Computed values

When monoclinic KPS3 (space group C2/m) is calculated with HSE06, the calculated E_gap is 2.93 eV.
When hexagonal K2HgAs (space group P63/mmc) is calculated with PET-MAD-S 1.6 (machine-learned potential), the lowest optical phonon frequency at Γ (imaginary shown as negative) is 31.02 cm-1.
When AgTaP2 (space group R-3m) is calculated with PBEsol, the a-axis length is 3.138 Å, the lattice parameter c is 23.24 Å, the mass per unit volume is 8.816 g/cm3, the average distance from each atom to its closest neighbor is 2.585 Å, the shortest P nearest-neighbour distance is 2.515 Å and the distance from phosphorus to the furthest atom in its first coordination sphere is 3.138 Å.
When BaTiO3 (space group Amm2) (at 6 GPa) is calculated with PBE, the distance from oxygen to the furthest atom in its first coordination sphere is 1.990 Å and the volumetric strain is -5.317 %.
As measured, CsGeI3 (Pm-3m) has a = 6.05 Å (cubic perovskite, 573 K). We ran r2SCAN on cubic cesium germanium iodide (space group Pm-3m) and found that its a-axis length is 5.961 Å, its mass per unit volume is 4.596 g/cm3 and its average distance from each atom to its closest neighbor is 3.227 Å.
We ran Stillinger-Weber (force field) on Cd3ZnSe3Te (space group P3m1) and found that its modulus of rigidity (Hill average) is 28.83 GPa, its Young's modulus (Voigt–Reuss–Hill average) is 73.41 GPa, its elastic constant C11 is 92.04 GPa, its elastic constant C12 is 35.00 GPa, its elastic constant C13 is 32.62 GPa and its elastic constant C33 is 101.6 GPa.
We ran revTPSS on RuCoNiSi6 (space group P3m1) and found that its DOS within ~0.2 eV of EF is 0.346 states/eV per atom.
We ran r2SCAN on orthorhombic PtSi (space group Pnma) (-2.25% biaxial strain in the (010) plane) and found that its DOS within ~0.2 eV of EF is 0.207 states/eV per atom and its average in-plane stress (tensile positive) is -6.383 GPa.
When trigonal InAl2Sb3 (space group P3m1) (+0.5% uniaxial strain along [1-100]) is calculated with PET-OMAD-S (machine-learned potential), the strain energy per atom is 0.188 meV/atom and the σ (uniaxial, tension positive) is 0.358 GPa.
We ran PBEsol on LiNbO3-type zinc metatitanate (remark: without LO-TO splitting) and found that its highest-frequency Γ mode without LO–TO splitting is 765 cm-1.
We ran RPBE on CsSnCl3 (space group Pm-3m) (on the lattice of CsGeCl3) and found that its B0 is 36 GPa.
Measurements on HGaO2 (α, Pnma) find an optical gap of 5.27 eV (direct allowed transition, sol-gel dip-coated film on quartz, UV-VIS absorption). We ran HSE06 on HGaO2 (space group Pnma) (on the lattice of HScO2) and found that its calculated smallest direct gap is 3.460 eV.
When trigonal AuScSe2 (space group P3m1) is calculated with HSE06, the calculated smallest direct gap is 0.724 eV.
We ran LDA on trigonal Mo4SeTe7 (space group P3m1) (+0.5% biaxial strain in the (0001) plane) and found that its V/N is 24.0 Å3/atom.
We ran PET-OMat-S (machine-learned potential) on orthorhombic HfZr3O8 (space group Amm2) (+1.8% shear strain between [001] and [010]) and found that its strain energy per atom is 0.163 meV/atom and its shear stress is 0.277 GPa.
When trigonal TaNbC2 (space group P3m1) is calculated with MACE-MPA-0 (machine-learned potential), the V/N is 11.3 Å3/atom.
We ran r2SCAN on orthorhombic Cu2SiP2 (space group Pmmm) and found that its a-axis length is 3.275 Å, its unit-cell edge length b is 3.768 Å, its lattice parameter c is 6.140 Å, its mass per unit volume is 4.759 g/cm3, its average distance from each atom to its closest neighbor is 2.346 Å and its shortest Cu nearest-neighbour distance is 2.263 Å.
When lithium niobite (LiNbO2) is calculated with HSE06@PBE, the calculated E_gap is 2.37 eV.
We ran r2SCAN on rhombohedral ScBPAs (space group R3m) and found that its hole conductivity effective mass (directional harmonic mean) is 0.515 m_e.
We ran LDA on ScAlN2 (space group P4/mmm) (+2% biaxial strain in the (110) plane, other dimensions held) and found that its calculated E_gap is 0.66 eV.
When orthorhombic Ge5Si3 (space group Pmm2) is calculated with PET-MAD-S 1.6 (machine-learned potential), the V/N is 21.8 Å3/atom.
We ran GFN1-xTB (tight binding) on monoclinic Si2GeN4 (space group P21/m) (+2.4% biaxial strain in the (100) plane) and found that its calculated smallest direct gap is 3.513 eV.
When trigonal VWMo2S8 (space group P3m1) (on the lattice of NbWMo2S8) is calculated with PBE, the calculated E_gap is 0.00 eV.
When monoclinic In2YAlN4 (space group C2) is calculated with r2SCAN, the calculated E_gap is 1.55 eV.